DFT results

An O atom (bonded to 2 In, 1 Ga and 1 Zn; 3.12 Å from the defect) at interstitial H (charge -1; as a hydroxyl; nearest metals Zn at 2.4 Å, Zn at 2.6 Å, Ga at 2.7 Å, In at 2.7 Å and In at 3.0 Å) in amorphous InGaZnO_x (In/Ga/Zn molar ratio 3/2/1) was studied in DFT-r2SCAN (remark: not checked against measurements; a learned potential made the glass; metals trap two of the electrons, and in HSE06 such forms are almost never as stable as charge +1; includes a lasting rearrangement of the glass; without the cell's charged background, about 0.2 eV higher per unit of positive charge; with the core hole its sign may differ), where its initial-state O 1s core-level binding energy shift relative to the O average in the defect-free film equals 0.53 eV and its change in the atom's initial-state O 1s binding energy on introducing the defect equals -0.01 eV.